Task: estimate the r²SCAN result for La$_{7}$GdO$_{12}$ (I2$_{1}$2$_{1}$2$_{1}$).
Answer: mean phonon frequency (La) 141 cm-1, mean phonon frequency (Gd) 135 cm-1 and mean phonon frequency (O) 335 cm-1

Q: What does r²SCAN give for Ruddlesden-Popper Ba2SnO4 (I4/mmm)?
A: The mean phonon frequency (Ba) is 107 cm-1, the mean phonon frequency (Sn) is 217 cm-1 and the mean phonon frequency (O) is 355 cm-1.